First-principles data

Compound & Space group & Theory & Largest on-site spin moment (sphere-integrated) [μB] \\
\hline
Ba4AcIr3O12 & C2/m & r2SCAN & 0.47 \\